{"formula": "Sr6PuO8", "sg": "Fm-3m, #225", "xc": "DFT-r2SCAN", "effective mass of electrons [m0]": 4.20}
{"formula": "C21H30CuF6Sb", "sg": "R3, #146", "xc": "r2SCAN+rVV10", "effective mass of electrons [m0]": 3.80}
{"formula": "Rb2HfI2Cl4", "sg": "I4/mmm, #139", "xc": "r2SCAN+rVV10", "effective mass of electrons [m0]": 1.60}
{"formula": "BaSrBiSbO6", "sg": "P-1, #2", "xc": "DFT-r2SCAN", "effective mass of electrons [m0]": 0.42}
{"formula": "C12H24N3O12Tb", "sg": "R3, #146", "xc": "r2SCAN+rVV10", "effective mass of electrons [m0]": 10.00}
{"formula": "HfSn(PO4)2", "sg": "C2/m", "xc": "DFT-r2SCAN", "effective mass of electrons [m0]": 2.80}
{"formula": "Rb3SrCu2Cl9", "sg": "P-3m1, #164", "xc": "r2SCAN+rVV10", "effective mass of electrons [m0]": 2.50}
{"formula": "Ba4PCl5", "sg": "Immm, #71", "xc": "r2SCAN+rVV10", "effective mass of electrons [m0]": 0.56}
{"formula": "ZnGa2GeN4", "sg": "I-42m, #121", "xc": "DFT-r2SCAN", "effective mass of electrons [m0]": 0.19}
{"formula": "Tb(CH3ON)2(HCO2)3", "sg": "C2", "xc": "DFT-r2SCAN", "effective mass of electrons [m0]": 7.60}
{"formula": "In2WO6", "sg": "P2/c, #13", "xc": "DFT-r2SCAN", "effective mass of electrons [m0]": 1.80}
{"formula": "Ca2CuZn2P3", "sg": "P6_3/mmc, #194", "xc": "DFT-r2SCAN", "effective mass of electrons [m0]": 0.54}
{"formula": "double perovskite LiSm2OsO6", "xc": "DFT-r2SCAN", "effective mass of electrons [m0]": 3.80}
{"formula": "C4H5AgN2", "sg": "P21/c", "xc": "r2SCAN+rVV10", "effective mass of electrons [m0]": 2.00}
{"formula": "Rb6Pd2O5", "sg": "Cm, #8", "xc": "DFT-r2SCAN", "effective mass of electrons [m0]": 4.40}
{"formula": "C10H14O2", "sg": "Cc, #9", "xc": "r2SCAN+rVV10", "effective mass of electrons [m0]": 13.00}